At the MACE-MPA-0 (machine-learned potential) level, In2CdMnCl6 in R3 (remark: doubtful: it relaxed to a cell whose proportions differ from the given one's by over 8%; without LO-TO splitting) shows a maximum zone-center phonon frequency (no LO-TO splitting) of 223 cm⁻¹.
At the PBEsol level, Hf9W4S in P63/mmc (-1% biaxial strain in the (0001) plane) shows a volume of 19.1 Å3/atom.
In experiments on KF (Fm-3m) at ambient pressure, the band gap is 11.0 eV. According to PBEsol, potassium fluoride in Fm-3m (external pressure of 2.5 GPa) has a calculated energy band gap of 6.49 eV.
At the TPSS level, HfSn3O8 in Cmmm shows a calculated energy band gap of 1.12 eV.
According to Tersoff (force field), Ge3Si in P3m1 (under uniaxial strain of -1.2% in the [1-100] direction) has a volume of 21.8 Å3/atom.
At the r²SCAN level, BaTi2O5 in C2/m shows a direction-averaged hole mass mh (harmonic mean) of 3.639 m_e.
According to SevenNet-0 (machine-learned potential), Ru3Co2Al5 in P2/m (under uniaxial strain of +1.5% in the [100] direction) has a strain energy of 1.408 meV per atom and a σ (uniaxial, tension positive) of 2.306 GPa.
At the PBEsol level, CSi3 in P3m1 (+2.4% biaxial strain in the (0001) plane) shows a calculated energy band gap of 0.00 eV.